Calculated properties

crystal	space group	system	method	remark	nearest-neighbor Ca–C distance (3 C atoms) [Å]	spring constant along the Ca–C axis for each of the 3 nearest C atoms [eV/Å²]	d(Ca–C) for the 4th nearest C atom [Å]	spring constant along the line from calcium to the 4th closest carbon atom [eV/Å²]
4H-SiC	P63mc	Ca on Si's site, 4H polytype, quasi-cubic (k) Si site, charge -2	PBEsol	from a small supercell, whose images affect the defect strongly	2.20	10.0	2.24	8.6